monoclinic hafnium oxide (P2_1/c), La-Cu pair (La_{Hf}–Cu_{i}), overall spin moment 1 μB when the defect charge is -1, 0 μB when it is -2
functional: HISS
remark: one charge is never the lowest (negative U); such values missed their lab check
E(q = -1, Req of q = -2) − E(q = -1, Req of q = -1): 1.07 eV
Huang–Rhys factor S for relaxation in charge state -1 from the geometry of charge state -2: 29
effective vibrational energy ħΩ of the charge -1 state along the -1/-2 configuration coordinate: 30 meV
E(q = -2, Req of q = -1) − E(q = -2, Req of q = -2): 1.04 eV
Huang–Rhys factor S for relaxation in charge state -2 from the geometry of charge state -1: 27
effective vibrational energy ħΩ of the charge -2 state along the -1/-2 configuration coordinate: 32 meV